Computed values

formula	case	theory	remark	result
amorphous In-Ga-Zn oxide (In:Ga:Zn = 3:2:1)	In atom (bonded to 5 O at 2.00 to 2.58 Å), defect-free, quenched sample 1	HSE06 on r2SCAN geometries	such values missed their lab check, which had only other elements; a learned potential made the glass	¹¹⁵In NQCC (C_Q) -360 MHz
low-density a-InGaZnO4 model with ρ = 5.24 g·cm⁻³	In atom (neighbours O at 2.00, 2.18, 2.21 and 2.22 Å; nearest metal In at 3.03 Å; 2.19 Å from the defect) with the most spin in its sphere at an O vacancy (charge +1; the missing O was bonded to 2 In and 2 Zn; nearest metals In at 2.2 Å, Zn at 2.4 Å, In at 2.5 Å, Zn at 2.6 Å and Ga at 3.7 Å)	HSE06 on r2SCAN geometries	not checked against measurements; a learned potential made the glass; this method's Ga and In couplings were 30 to 70% too small in two measured radicals; the isotropic part lacks core polarization; this form is never the stable one in HSE06	A_iso(¹¹⁵In) 2552 MHz; smallest-magnitude eigenvalue of the In-115 hyperfine matrix 2487 MHz; ¹¹⁵In HFCC (intermediate-magnitude principal component) 2493 MHz; principal hyperfine parameter Aii of ¹¹⁵In (largest in magnitude) 2675 MHz